Simulation summary

According to LAK on r2SCAN geometries, an O atom (bonded to 3 In and 1 Zn; 2.91 Å from the defect) at an O vacancy with one H 4.1 Å away (charge +1; as H on metal; the missing O was bonded to 4 In; the metals nearest to the vacant site are In at 2.2 Å, In at 2.3 Å, In at 2.5 Å, In at 2.7 Å and Zn at 2.9 Å) in amorphous oxide of In and Zn in the atomic ratio 5:1 (remark: such values missed their lab check; a learned potential made the glass) has a ¹⁷O QCC (C_Q) of 4.76 MHz.
According to PBEsol ΔSCF on r2SCAN+rVV10 geometries, a surface Hf atom (bonded to 3 O and 4 F, and to F of the adsorbate; 2.1 Å below the adsorbate-free surface's top heavy atom) beside intact adsorbed BF3 on fluorinated monoclinic HfO2(-111), with 18.3 F per nm² (coverage 0.76 per nm²) (remark: its lab check passed, but had no case like this; the surface is metastable, as it has a lower form; a bond of the surface opens; less sure for a transition metal in a compound) has a XPS chemical shift of Hf 4f7/2 from the substrate component of 1.05 eV.
According to HSE06, Co_i in 4H-SiC (4H polytype, charge +1, 2 unpaired electrons) has a Co-C bond length (3 nearest C atoms) of 2.11 angstrom, a harmonic cobalt–carbon stretch constant for the 3 closest carbon atoms of 7.0 eV/Å², a Co-Si bond length (3 nearest Si atoms) of 2.11 angstrom, a harmonic cobalt–silicon stretch constant for the 3 closest silicon atoms of 11.8 eV/Å², an interatomic distance r between Co and its 4th–6th closest C atoms of 2.29 angstrom and a k_stretch(Co–C) for the 4th–6th nearest C of 1.9 eV/Å².
According to r2SCAN+rVV10, a single Co adatom on bare rutile TiO2(110) (remark: this method missed its lab check on metal adatoms; may depend on the cell and k-mesh; depends on the slab's thickness; one such structure, met by chance) has an adsorption energy of the atom from vacuum, after it has incorporated into or reconstructed the surface of -3.368 eV.
According to LAK ΔSCF on r2SCAN geometries, a Zn atom (neighbours O at 1.92, 1.97, 2.00 and 2.20 Å; nearest metal Ga at 2.89 Å; 2.12 Å from the defect) at an O vacancy (charge +2; the missing O was bonded to 2 Ga and 1 Zn; nearest metals Ga at 1.9 Å, Zn at 2.1 Å, Ga at 2.6 Å, Ga at 3.2 Å and Zn at 3.3 Å) in amorphous In-Ga-Zn oxide (In:Ga:Zn = 1:3:2) (remark: not checked against measurements; a learned potential made the glass; without the cell's charged background, about 0.2 eV higher per unit of positive charge) has a Zn 2p core-level shift (CLS) from the mean Zn binding energy in the pristine film of 0.80 eV.
According to r2SCAN, an O atom (bonded to 3 In and 1 Zn; 3.40 Å from the defect) at interstitial H (charge +1; as a hydroxyl; nearest metals Ga at 2.4 Å, Ga at 2.5 Å, Ga at 2.6 Å, In at 2.8 Å and Zn at 2.8 Å) in amorphous In-Ga-Zn oxide (In:Ga:Zn = 2:3:1) (remark: such values missed their lab check; a learned potential made the glass; the sign means little, as η is near 1) has a ¹⁷O QCC (C_Q) of -1.86 MHz and a η_Q of 0.94.
At the r2SCAN+rVV10 level, the band of the S-H stretch of hydrogen-bonded SH2 bonded to Zn (the lower in wavenumber of 2 such; one mode per cell) on zinc-blende ZnS(110), with one H2S for each top Zn, a third of them split into SH and H (1.2 nm² cell) shows a mean length of the bonds involved in the stretch of 1.390 angstrom, a longitudinal interatomic force constant (Cartesian IFC) of the bond of 16.7 eV/Å² and a length of the H···S hydrogen bond of 2.25 angstrom.
According to r2SCAN+rVV10//rev-vdW-DF2, breakdown of Ni(C2H4)Cl already adsorbed on nickel (111) into NiCl* and C2H4* (remark: this method puts whole depositions too far uphill) has a ΔE_rxn (species adsorbed separately) of 0.32 eV.
At the HISS + transition-state theory with a kT/h prefactor level, vacant O site near the junction of Si4O5N2 with the (001) surface of Si (0.3 Å into the amorphous Si4O5N2 from interface 1, total charge 0, reaction: Si-Si + H2S → Si-SH + H-Si) (remark: one path at one site in one model; not checked against measurements) shows a log10 of the forward rate constant (s⁻¹) from the ZPE-corrected barrier at 125 °C of -16.4, a log10 of the forward rate constant (s⁻¹) from the ZPE-corrected barrier at 400 °C of -4.2, a log10(k_rev/s⁻¹) with zero-point energy correction at 125 °C of -20.1 and a log10(k_rev/s⁻¹) with zero-point energy correction at 400 °C of -6.4.
According to RPBE on r2SCAN+rVV10 geometries, Ca adatom on free-standing 1H-WSe2 monolayer with a WSe_3 vacancy cut from the upper face, one W removed with three of its Se neighbours (remark: the same calculation in r2SCAN+rVV10 missed its lab check) has a −ΔE_ads at the most stable site, relative to the free atom of 3.41 eV, an E_TS (through-sheet penetration, free atom = 0) of -2.47 eV, a most favorable site energy, adatom on the perfect sheet as reference of -3.35 eV and a transition-state energy for passing through the sheet, relative to an adatom on the pristine sheet of -2.41 eV.
According to r2SCAN+rVV10, an N atom (bonded to 2 C and Zr, and to Si of the surface; one of 3 alike) of intact adsorbed ZrCp(NMe2)3 on bare β-Si3N4(0001) (coverage 0.67 per nm²) (remark: the surface is metastable, as it has a lower form; partly dissociated, with a bond stretched by over 18%) has a d_min(N–C) of 1.48 angstrom, a largest bonded N–C distance of 1.49 angstrom, a N–Zr bond length of 2.40 angstrom, a N–Si(surf) bond length of 1.80 angstrom and a z coordinate relative to the highest non-hydrogen atom of the slab without adsorbate of 1.4 angstrom.
According to HSE06 on r2SCAN geometries, an O atom (neighbours Ga at 1.85 Å (which has 4 O), Zn at 1.97 Å (3 O), Zn at 2.04 Å (5 O), Zn at 2.21 Å (4 O); 2.92 Å from the defect) at an O vacancy (charge 0; the missing O was bonded to 1 Ga and 3 Zn; nearest metals Ga at 1.6 Å, Zn at 1.6 Å, Zn at 2.1 Å, Zn at 2.4 Å and Ga at 3.4 Å) in amorphous mixed oxide of indium, gallium and zinc in the atomic proportions 1:3:6 (remark: such values missed their lab check; a learned potential made the glass) has a ¹⁷O QCC (C_Q) of -3.37 MHz and a η_Q of 0.71.
According to r2SCAN, TaAl3 (space group No. 139) (D022 structure, under a constant hydrostatic pressure of 4 GPa, in tension along [100], other stresses relaxed, stress and strain counted from the hydrostatic state) has a lowest phonon frequency at 10% tensile strain (small-supercell wavevectors, translational modes excluded, negative if imaginary) of 2.19 THz and a lowest phonon frequency at 12.5% tensile strain (small-supercell wavevectors, translational modes excluded, negative if imaginary) of 1.39 THz.
According to PBEsol on HSE06 geometries, C on O's site next to F on O's site in monoclinic ZrO2 (space group P21/c) (charge 0, spin 1/2, on the O site with 4 Zr at a mean 2.21 Å and the O site with 3 Zr at a mean 2.09 Å, about C1 symmetry, nucleus: Zr with 6 O at 2.08 to 2.26 Å and 1 C at 2.27 Å, 2.27 Å from the atom with the most spin) (remark: this charge is never the stable one; the isotropic part lacks core polarization) has a ⁹¹Zr anisotropic hyperfine coupling constant b (A∥ = a + 2b) of -7.38 MHz.
At the PBEsol level, substitutional Fe on the Pt site at the 1/2⟨110⟩ 60° dislocation in Pt (space group No. 225) (Burgers vector 1/2⟨110⟩, line along ⟨110⟩, glide plane (111), one defect per 8.3 Å of line) shows a distance between Fe and its closest neighboring atom in the bulk of 2.72 angstrom, a Löwdin atomic charge on Fe (bulk) of 0.62 e and a Hirshfeld μ(Fe), bulk site of 3.19 μB.
According to harmonic transition-state theory on optB88-vdW//rev-vdW-DF2, the reaction RuF5* + AlCl2* → RuF4* + AlCl2F* on Al/Ru-terminated RuAl(110) (remark: the same calculation in rev-vdW-DF2 missed its lab check on barriers) has a log10 of the forward rate constant in s⁻¹ at 200 °C, per site at unit coverages of 7.6, a log10 of the forward rate constant in s⁻¹ at 300 °C, per site at unit coverages of 8.3, a log10 of the forward rate constant in s⁻¹ at 400 °C, per site at unit coverages of 8.9 and a log10 k_b (s⁻¹ per site, unit coverages) at 300 °C of -6.6.
At the ωB97M-V/C-PCM//B3LYP-D4 level, the cleavage of the Ge-H bond of GeH(SiH3)2-H (a cluster model of SiGe) by OH⁻ with N(CH3)4⁺ in aqueous solution (3 further explicit waters, etchant at 1 mol/L, its parts already together, an alternative to the lowest path found, direct path with no adduct) (remark: this method missed its lab check; ωB97M-V's barriers for Ge and SiGe are far above those from measured etch rates) shows an overall free-energy barrier ΔG‡ (25 °C, largest climb from the reactants or any earlier minimum) of 131.3 kJ/mol.
According to HSE06, C_O–La_Hf in HfZrO4 (space group No. 7) (polar orthorhombic phase, Hf and Zr in alternate (001) planes, charge 0, spin 1/2, on the O site with 2 Hf and 2 Zr at a mean 2.19 Å, about C1 symmetry, nucleus: O with 2 Hf at 2.13 to 2.24 Å and 2 Zr at 2.17 to 2.41 Å, 2.55 Å from the atom with the most spin) (remark: this charge is never the stable one) has a ¹⁷O HFC principal value A_ii (lowest in magnitude) of -10.5 MHz, a principal component of A(¹⁷O) with the second-largest magnitude of -10.7 MHz, an oxygen-17 hyperfine interaction tensor eigenvalue farthest from zero of -31.3 MHz and a core contribution to the ¹⁷O Fermi contact term of 5.30 MHz.
At the ωB97X-D3(BJ) level, the gas-phase proton-transfer reaction W(CH3O)2Cl3 + CH3OH → W(CH3O)3Cl2 + HCl shows a Δ_rS(298 K, 1 bar) of -20.1 J/(mol K) and a ΔZPE_rxn of -10.1 kJ/mol.
At the r2SCAN level, interstitial Fe in rhombohedral LaAlO3 (space group R-3c) shows a distance between Fe and its nearest neighbor O in the +3 charge state of 1.80 angstrom, a distance between Fe and its nearest neighbor O in the +2 charge state of 1.84 angstrom, a distance between Fe and its nearest neighbor O in the +1 charge state of 1.91 angstrom and a distance between Fe and its nearest neighbor O in the 0 charge state of 1.97 angstrom.
At the r2SCAN level, an In atom (neighbours O at 2.07, 2.08, 2.09, 2.24 and 2.25 Å; nearest metal Zn at 3.13 Å; 4.28 Å from the defect) at an O vacancy holding one H (charge 0; as H on metal; the missing O was bonded to 2 In and 2 Zn; nearest metals In at 2.0 Å, Zn at 2.2 Å, Zn at 2.2 Å, In at 2.2 Å and Ga at 2.7 Å) in low-density amorphous structure of InGaZnO4 at 5.24 grams per cubic centimetre (remark: not checked against measurements; a learned potential made the glass; it may ionize in a larger cell; this method's Ga and In couplings were 30 to 70% too small in two measured radicals; the isotropic part lacks core polarization; this form is never the stable one in HSE06) shows an A_iso(¹¹⁵In) of 182 MHz, a principal ¹¹⁵In hyperfine coupling constant of least magnitude of 177 MHz, a ¹¹⁵In A-tensor principal value (middle by absolute value) of 178 MHz and a principal value of A(¹¹⁵In) with the largest magnitude of 192 MHz.
According to HSE06 on r2SCAN geometries, an O atom (bonded to 2 In and 2 Zn; 2.83 Å from the defect) at an O vacancy holding one H (charge +1; as H on metal; the missing O was bonded to 4 Zn; nearest metals Zn at 1.9 Å, Zn at 1.9 Å, Zn at 1.9 Å, Zn at 2.2 Å and Ga at 3.4 Å) in amorphous mixed oxide of indium, gallium and zinc in the atomic proportions 5:1:6 (remark: such values missed their lab check; a learned potential made the glass; the sign means little, as η is near 1) has a ¹⁷O QCC (C_Q) of -4.36 MHz.
According to ωB97X-D3(BJ), the reactant complex of the gas-phase protolysis NiCp2 + CH3C(O)OH → Ni(CH3C(O)O)Cp + CpH (triplet) has a hydrogen–carbon distance for the bond that the reaction forms of 2.66 angstrom and a MBO of the H–C bond that forms in the reaction of 0.00.
According to LAK on r2SCAN geometries, cubic BN (F-43m) doped with Sn on 1.56% of the B sites (1.3×10²¹ cm⁻³) (periodic array of neutral dopants, at the undoped r2SCAN lattice, no spin-orbit coupling) (remark: the same calculation in HSE06 missed its lab check) has a calculated electron-induced band gap change in the pristine host (jellium model, equal carrier density) of -0.022 eV, an electron optical mass in the jellium-doped pure host at equal carrier density of 0.425 m0 and an unscreened plasma energy E_p of the undoped host with an equal conduction-electron density on a uniform positive background of 2.08 eV.
According to r2SCAN-D4/SMD//B3LYP-D4 with 12 explicit outer waters, the aqueous equilibrium [Pd(C5H7O2)(H2O)2]⁺ ⇌ [Pd(C5H7O2)(OH)(H2O)] + H⁺ (ligand, in any protonation state: acetylacetonate) (remark: the same calculation in ωB97M-V/SMD missed its lab check; the method's mean absolute error on like measurements is 2.6 log units) has an acid dissociation constant (pKa) at 25 °C of 6.0.
According to B3LYP-D4/C-PCM with no outer waters, the aqueous [Ir(C2H3N3)(H2O)5]³⁺ ion (octahedral, singlet, ligand bound by 1 ring N, protonated at ring N; ligand, in any protonation state: 1,2,4-triazole) has a length of the bond between Ir and the ring N of the ligand of 2.009 angstrom, a shortest Ir–OH2 bond length of 2.061 angstrom and a longest Ir–O(aqua) distance of 2.097 angstrom.
At the r2SCAN+rVV10 level, interstitial Fe in 1T-HfS2 (space group P-3m1) (remark: a lower state may be missing) shows a local magnetic moment on the Fe atom in charge state +1, within its PAW sphere of 3.08 μB and a local magnetic moment on the Fe atom in charge state 0, within its PAW sphere of 2.54 μB.
At the HSE06 ΔSCF on r2SCAN+rVV10 geometries level, an N atom (in C5H13InNO; bonded to 3 C) of the adsorbed product of the step O-InMe(dmp)* + H2O → O-In(OH)(dmp)* + CH4 (earlier: InMe2(dmp) binds at O-H and loses Me as CH4; dmp = 3-dimethylaminopropyl) on hydroxyl-covered wurtzite-type ZnO(0001) bearing 5.6 bridge-bonded OH groups per square nanometer (coverage 0.92 per nm²) (remark: not checked against measurements; the slab has an unscreened polarization field; the product may have lower forms) shows a core-level N 1s binding-energy shift (relative to N bonded to 3 C and In in gaseous InMe2(dmp)) of -2.34 eV.
At the DD-r2SCAN + one-dimensional multiphonon theory with HSE06 coupling level, Ta_Cd in CdTe (net spin 0 μB at charge +3 and 1 μB at charge +2) (remark: other routes probably dominate; such values missed their lab check badly, and real capture can be far faster) shows a direct multiphonon hole capture cross-section at 300 K, charge state +2 of 6.5e-23 cm².
At the r2SCAN+rVV10 level, the reaction N-TiCl3* + NH3 + NH3 → N-TiCl2(NH2)* + NH3·HCl (co-reactant's ligand exchange; following N-H* + TiCl4 → N-TiCl3* + HCl; the grafted Ti is bonded to one N and two NH of the surface) on TiN(111) with a full monolayer of NH in the next-layer N positions (0.93 nm² cell) (remark: the saddle covers only a later part of the step; the saddle covers only part of the step; the saddle may be that of another motion) shows a zero-point vibrational energy (ZPVE) correction to the barrier height, measured from the adsorbed state of 0.02 eV and a change in the transition-state energy on including ZPE, versus separated reactants of 0.17 eV.
At the rev-vdW-DF2 level, the band of the bend of GeH bonded to three Ge (2 modes per cell) beside the reacting site before the step SiH3CH3(g) → SiH2CH3* + H* (at two bonded surface atoms (bare Ge and bare Ge)) on Ge(110) with adsorbed H covering the rest of the surface (1.4 nm² cell) shows an intensity-weighted band center in the harmonic approximation of 547 cm^-1.
At the r2SCAN+rVV10 level, the band of the O-H stretch of OH bonded to three La (7 modes per cell) on hexagonal La2O3(0001) hydroxylated to 10.0 OH groups per nm² (1.2 nm² cell) (remark: such values missed their lab check in r2SCAN+rVV10; one of several forms of this termination) shows a position of the band's lowest-lying mode in the harmonic approximation of 3764 cm^-1, a harmonic frequency ω of the band's highest-frequency mode of 3817 cm^-1, a vibrational wavenumber (harmonic, probing field normal to the surface) of 3802 cm^-1 and a band position (harmonic, electric vector parallel to the surface) of 3785 cm^-1.